Calculated properties

Calculations on the gallium–vacancy complex (GaHf–VO) in ordered Hf0.5Zr0.5O2 (space group Pc) (on the O site with 2 Hf + 1 Zr neighbours at a mean 2.11 Å, net spin 1 μB at charge +2 and 0 μB at charge +1) with HISS (remark: the host itself traps this carrier about as well; this method missed its lab check) yield a transition level above valence band (+2/+1) of 1.06 eV and a transition level below conduction band (+2/+1) of 5.43 eV. With HSE06, we obtain for N_O in low-density a-InGaZnO4 (4.75 g/cm³) (at an O site originally bonded to Ga at 1.84 Å, In at 2.04 Å, In at 2.11 Å, Fermi level at the conduction band minimum, against ½N2 and ½O2) (remark: a learned potential made the glass; not checked against measurements, and a related check on crystals missed; one site in one model) a formation energy (charge +1) of 5.23 eV. With binary-encounter-Bethe (BEB) theory on G0W0 levels//ωB97X-D3(BJ), we obtain for gaseous NbS2 (name: niobium disulfide) (remark: not checked against measurements) an electron-impact ionization rate coefficient (Maxwellian electrons, kT = 2 eV) of 1.1e-15 m³/s, an electron-impact ionization rate coefficient (Maxwellian electrons, kT = 3 eV) of 6.9e-15 m³/s, an electron-impact ionization rate coefficient (Maxwellian electrons, kT = 5 eV) of 3.5e-14 m³/s and an electron-impact ionization rate coefficient (Maxwellian electrons, kT = 10 eV) of 1.4e-13 m³/s. With r2SCAN on r2SCAN+rVV10 geometries, we obtain for a C atom (bonded to H, O and 2 C; one of 4 alike) of intact adsorbed Zr(OiPr)4 on SiO2(101) (α-cristobalite, single SiOH: 4.9 nm⁻²) (coverage 0.61 per nm²) (remark: at best metastable, as a reacted form is lower) a Bader charge of C (ground state) of 0.60 e, a Bader charge of C (with the core hole, counting its charge) of -0.53 e, an adsorbate's gain of Bader electrons with the core hole (which overstates the charge transfer) of 0.05 and a range of the initial-state C 1s shifts over the like atoms (highest less lowest) of 0.15 eV. Calculations on the reaction Nb-O + HBr → Nb-Br + H-O of one molecule with one Nb-O bond in Nb2O5 in non-crystalline form (at one 3.39 Å bond picked for a low transition state, with the attacked Nb bonded to 5 O, and the leaving O to 2 Nb at angles of 113° and 134° to the bond) with r2SCAN+rVV10 (remark: a learned potential made the glass; other bonds change too; the molecule falls apart with no barrier; the attacked bond doesn't fully break; counted from a lower form of the glass) yield a zero-point correction to the reaction energy (from the free gas and the empty glass) of 0.15 eV. Calculations on the [Cr(NH2OH)(OH)(H2O)4]2+ cation in aqueous media (octahedral, quartet, ligand bound by 1 O on N, protonated at amine N; ligand, in any protonation state: hydroxylamine) with B3LYP-D4/C-PCM with no outer waters yield a O-H bond length of the most positive H of 0.973 Å, a zero-point energy of 415.4 kJ/mol and a coordination number of Cr of 6. Calculations on Ru substituting for Si at the coincidence interface of tetragonal MoSi2(110) with Si-terminated 3C-SiC(111) (substituting on the most open Si site, one solute atom per 0.71 nm², matched at 4:9 surface cells, rotated by 0.1°, SiC strained by -2% and -2.3%) with r2SCAN (remark: not checked against measurements; an idealized interface, with no sites tried inside the SiC; may not be fully relaxed) yield a segregation energy from a substitutional site in bulk MoSi2 (negative if bound) of -2.58 eV. With rev-vdW-DF2, we obtain for the reaction Hf(CH3O)(MeCp)2(CH3)* → Hf(CH3O)(MeCp)2* + CH3* on Si-terminated HfSi(210) (axes b < c < a) (remark: this method missed its lab check) an activation barrier from the adsorbed reactant of 0.63 eV and an energy of the transition state relative to the gas-phase reactant of -1.27 eV. Calculations on an H atom (neighbours Ga at 1.62 Å (which has 3 O), Zn at 1.82 Å (3 O); nearest O at 2.81 and 2.84 Å) at an O vacancy holding one H (charge 0; as H on metal; the missing O was bonded to 1 Ga and 3 Zn; nearest metals Ga at 1.7 Å, Zn at 2.0 Å, Zn at 2.8 Å, Zn at 3.1 Å and Ga at 3.5 Å) in amorphous Ga-Zn oxide (Ga:Zn = 1:2) with r2SCAN (remark: not checked against measurements; a learned potential made the glass; the structure isn't a minimum in HSE06; it may ionize in a larger cell; this form is never the stable one in HSE06) yield an isotropic ¹H hyperfine coupling of 5.0 MHz, a principal ¹H hyperfine value (smallest in size) of 3.9 MHz, a principal ¹H hyperfine value (middle in size) of 4.0 MHz and a principal ¹H hyperfine value (largest in size) of 7.0 MHz. With PBEsol, we obtain for Ag diffusion along the coincidence interface between Cu (111) and Ti (0001) (matched at 4:3 surface cells, rotated by 30°, Ti strained by -0.6% and -0.6%) (remark: the same calculation in r2SCAN missed its lab check; an idealized interface) an energy of the substitutional Ag above the most stable state of Ag there of 0.00 eV and an energy of the pair of substitutional Ag and a vacancy on Cu sites above the most stable state of Ag there of 0.66 eV. Calculations on dissociation of adsorbed cyclo[C(CH3)(SiI3)CHCHCHCH] into adsorbed cyclo[C(CH3)(SiI2)CHCHCHCH] and adsorbed I on the Si-terminated ZrSi2(021) slab (axis convention c < a < b) with harmonic transition-state theory on RPBE//rev-vdW-DF2 yield a log10 of the backward rate constant in s⁻¹ (300 °C, per site at unit coverages) of 1.7 and a log10 of the reaction probability per collision from the gas (300 °C) of -15.2. Calculations on the transition state of the gas-phase ligand exchange V(N(CH3)2)4 + SiH2Cl2 → V(N(CH3)2)3Cl + SiH2ClN(CH3)2 (doublet path) with ωB97X-D3(BJ) yield a V-N distance (breaking bond) of 2.12 Å, a V-N Mayer bond order (breaking bond) of 0.46, a Si-Cl distance (breaking bond) of 2.33 Å, a Si-Cl Mayer bond order (breaking bond) of 0.66, a V-Cl distance (forming bond) of 2.68 Å and a V-Cl Mayer bond order (forming bond) of 0.43. With r2SCAN with a full core hole, we obtain for an O atom (neighbours Ga at 1.83 Å (which has 4 O), Ga at 1.91 Å (4 O), Zn at 1.93 Å (4 O)) in amorphous gallium zinc oxide with an atomic Ga:Zn ratio of 2:1 (defect-free, quenched sample 2, 1 eV broadening, energy scale calibrated to ZnO's measured peak) (remark: not checked against measurements; a learned potential made the glass) a peak cross-section of the O K-edge absorption (1st of 3 peaks) of 1.33 Mb, a peak cross-section of the O K-edge absorption (2nd of 3 peaks) of 0.69 Mb and a peak cross-section of the O K-edge absorption (3rd of 3 peaks) of 0.66 Mb. Calculations on the beryllium–fluorine complex (BeGa–FN) in hexagonal gallium nitride (charge +1, atom: F with 3 Ga at 2.10 to 2.15 Å and 1 Be at 2.60 Å, part of the defect) with r2SCAN yield a Bader charge of F (ground state) of -0.81 e. Calculations on Te-site-doped ZnTe (F-43m) with 5.6×10²⁰ I atoms per cm³ (3.12% of that sublattice) (periodic array of neutral dopants, at the undoped r2SCAN+rVV10 lattice, no spin-orbit coupling) with HSE06 on r2SCAN geometries (remark: not checked against measurements) yield a Fermi level above the conduction band edge (undoped host with as many electrons in rigid bands) of 0.616 eV and a density of states at the Fermi level (undoped host with as many electrons in rigid bands) of 3.4e+21 per eV per cm³. Calculations on the reaction S-S + H2O → S-OH + H-S of one molecule with one S-S bond in GeS2 in non-crystalline form (at one 2.06 Å bond picked for a low transition state, with the attacked S bonded to 1 S and 1 Ge, and the leaving S to 1 S and 1 Ge at an angle of 100° to the bond) with transition-state theory on r2SCAN+rVV10 (remark: not checked against measurements; a learned potential made the glass; other bonds change too; the highest of 2 saddles; rough, as the saddle's unstable mode wasn't resolved; no tunnelling or back reaction) yield a log10 of the prefactor in s⁻¹ (including the zero-point term, 900 °C) of 10.6. Calculations on a regular As-As bond with added 2 F near the interface of Al2O3 on As-terminated GaAs(001) (1.0 Å into the GaAs from interface 1, the upper As-terminated (001) face of GaAs against Al2O3) with HSE06 (remark: one site in one model; the passivant doesn't stay bonded at the defect; the defect moves or rebonds away from this site; not checked against measurements) yield a binding energy (positive if bound) relative to 2 free F atoms (charge -1 before and after) of 9.45 eV, a binding energy (positive if bound) relative to 2 free F atoms (Fermi level at the VBM of GaAs) of 9.66 eV, a binding energy (positive if bound) relative to 2 free F atoms (Fermi level at mid-gap of GaAs) of 10.91 eV and a binding energy (positive if bound) relative to 2 free F atoms (Fermi level at the CBM of GaAs) of 12.16 eV. With r2SCAN, we obtain for W-doped InGaZnO4 (R3m, 6.25% of Zn sites, 7.7×10²⁰ cm⁻³) (crystal with Ga and Zn in separate layers, periodic array of neutral dopants, at the undoped r2SCAN lattice, site symmetry 3m, no spin-orbit coupling) (remark: not checked against measurements) a computed band gap of the undoped host of 1.746 eV. Calculations on the gas-phase dissociation Pt(MeCp)HMe2⁻ (rearranged) → Pt(MeCp)HMe⁻ + CH3 with ωB97M-V//ωB97X-D3(BJ) (remark: not checked against measurements) yield a dissociation energy at 0 K of 0.87 eV. Calculations on CH3 adsorbed on Ru(10-15) precovered with 1.2 dmbd per nm² (1.69 nm² cell, dmbd: 2,3-dimethylbutadiene) with optB88-vdW//rev-vdW-DF2 (remark: the same calculation in rev-vdW-DF2 missed its lab check on clean surfaces; the clean surface's cell may differ in width) yield a change in adsorption energy from the clean surface (positive if weaker) of -0.02 eV. With harmonic transition-state theory on r2SCAN+rVV10//rev-vdW-DF2, we obtain for the dissociation of adsorbed CH3CH2OH into adsorbed CH2CH2OH and H on the Rh(111) surface precovered with 1.9 MeCp ligands per nm² (1.57 nm² cell) (remark: the same calculation in rev-vdW-DF2 missed its lab check on clean surfaces' barriers; any barrier to entering the layer is left out; the slab's lower magnetic state isn't used) a log10 of the reaction probability per collision from the gas (300 °C, if the layer doesn't block it) of -2.5. With r2SCAN on r2SCAN+rVV10 geometries, we obtain for a free-standing α-Al2O3(0001) slab (corundum, R-3c) with 7 cation layers (indexed on a 4.8 × 4.8 × 13.0 Å cell, 2×2 cell, bare, doped with 1 La for Al per 78 Å² cell, dopants in the second cation layer) (remark: the same calculation in r2SCAN+rVV10 missed its lab check) a segregation energy from the film's middle (negative if favorable) of -1.797 eV per La. With harmonic transition-state theory on rev-vdW-DF2, we obtain for the reaction cyclo[C(CHCH)CHCHCHCH]* → CHCHCHCHCCHCH* on Ni/Si-terminated NiSi(010) (axes b < a < c) (remark: this method missed its lab check on barriers) a log10 of the forward rate constant in s⁻¹ (200 °C) of 1.7, a log10 of the forward rate constant in s⁻¹ (300 °C) of 3.7, a log10 of the forward rate constant in s⁻¹ (400 °C) of 5.2 and a log10 of the backward rate constant in s⁻¹ (300 °C) of 4.2. With RPBE on r2SCAN geometries, we obtain for substitutional Sn on the Ir site in amorphous Ir45Ta55 (mean over sites) (remark: not checked against measurements; a learned potential made the glass; only 2 sites gave a value; sites were chosen for an easy hop of the host's atom) a binding energy to a neighbouring Ir vacancy (positive if they attract) of 0.09 eV and a barrier to hop into a neighbouring Ir vacancy of 0.38 eV. With r2SCAN, we obtain for an H atom (neighbours Ga at 1.53 Å (which has 3 O), In at 2.29 Å (6 O); nearest O at 2.57 and 2.59 Å; H at 2.00 Å) at an O vacancy holding two H (charge 0; as two H on metals; the missing O was bonded to 1 In and 2 Ga; nearest metals Ga at 2.0 Å, Ga at 2.1 Å, In at 2.4 Å, In at 2.9 Å and Ga at 3.6 Å) in amorphous indium gallium oxide with an atomic In:Ga ratio of 2:1 (remark: such values missed their lab check, which had only other elements; a learned potential made the glass) a quadrupole coupling C_Q of ²H of 0.089 MHz and a field-gradient asymmetry η of 0.23. With r2SCAN ΔSCF on HSE06 geometries, we obtain for a Si atom (bonded to 3 O at 1.62 to 1.65 Å and 1 Si at 2.32 Å; 1.3 Å from the defect's centre; 5.2 Å into the amorphous SiO2 from the interface) at an O vacancy (charge 0; 6.2 Å into the amorphous SiO2 from the interface) in a stack of m-HfO2(001) on a-SiO2 (remark: atoms' shifts narrowly missed their lab check; one small model of the interface; the frozen core made Si's shifts 12% too large in test molecules) a core-level Si 2p binding-energy shift (relative to the mean line inside the amorphous SiO2 without the defect) of -0.91 eV. Calculations on cadmium diffusing by the vacancy mechanism in zirconium carbide (space group Fm-3m) (on C's site, paired with a vacancy of C) with optB86b-vdW on r2SCAN geometries (remark: not checked against measurements; activation energies built on it missed their lab check) yield a migration barrier (in all three dimensions) of 3.36 eV and a top of the highest hop in which the guest moves (above the lowest guest-vacancy pair) of 2.21 eV. Calculations on layered hexagonal (held flat) GaN with Lu on 33.3% of the cation sites (clamped to the wurtzite phase's (0001) plane at +2% biaxial strain, one quasi-random Ga32Lu16N48 cell) with LDA (remark: the same calculation in HSE06 missed its lab check) yield a computed band gap (counting any defect levels) of 1.48 eV. Calculations on solute V atoms in rhodium silicide (space group Pnma) (rich limits set by the pure elements or spontaneous vacancies, ignoring other compounds) with r2SCAN (remark: not checked against measurements) yield an equilibrium activation energy of diffusion as an interstitial, from its most stable site (Rh-rich) of 3.22 eV and an equilibrium activation energy of diffusion as an interstitial, from its most stable site (Si-rich) of 4.00 eV. With rev-vdW-DF2, we obtain for the band of the C-C stretch of CH bonded to two C and two Mo (mixed with the bend of CH bonded to two C and three Mo; bend of CH bonded to two C and two Mo; one mode per cell) at the reacting site after the step Pt(MeCp)Me3 → Pt(MeCp)Me2* + Me* on bare (110)-oriented Mo (1.1 nm² cell) (remark: not checked against measurements; other bonds also changed, which the equation doesn't show; the product may have lower forms) an infrared intensity (per cell, field normal to the surface) of 0.2 km/mol. Calculations on single H atom on the Ir(111) surface bearing 2.5 MeC(NMe)2 per nm² (1.61 nm² cell, Me-amd: N,N'-dimethylacetamidinate) with rev-vdW-DF2 (remark: this method missed its lab check on clean surfaces) yield a formation energy (against H2(g)) of -0.49 eV. Calculations on a surface O atom (bonded to 3 Hf, and to Nb of the adsorbate; 0.4 Å below the adsorbate-free surface's top heavy atom) beside reacted NbCl5 (split into Cl4Nb (on Hf and O) and Cl (on Hf)) on clean (-111) face of HfO2 in the monoclinic phase (coverage 0.76 per nm²) with r2SCAN+rVV10 (remark: other products may be lower) yield a shortest bond length O-Hf of 2.14 Å, a longest bond length O-Hf of 2.55 Å and a bond length O-Nb (to the adsorbate) of 2.02 Å.